Computed values

formula	case	functional	remark	result
non-crystalline GeSe	reaction Ge-Se + H2O → Ge-OH + H-Se of one molecule with one Ge-Se bond, average of 2 typical bonds	r2SCAN+rVV10	this method missed its lab check on reaction energies; a learned potential made the glass; many such bonds gave no path	energy of reaction from the separated gas molecule and glass, negative when energetically favored 0.97 eV
the reaction AlI* → Al* + I* on Al/Cu-terminated θ-CuAl2(101)	-	r2SCAN+rVV10//rev-vdW-DF2	this method puts whole depositions too far uphill	energy change of the surface reaction, each species adsorbed on its own -0.33 eV
conversion of adsorbed CH2C(O)CHCO and adsorbed oxygen into adsorbed CHC(O)CHCO and adsorbed OH on Rh(100)	-	rev-vdW-DF2	not checked against measurements	energy change of the surface reaction, each species adsorbed on its own 0.35 eV
the reaction SiBr3I* → SiBr3* + I* on Si-terminated Mo5Si3(110)	-	rev-vdW-DF2	not checked against measurements	energy change of the surface reaction, each species adsorbed on its own -1.96 eV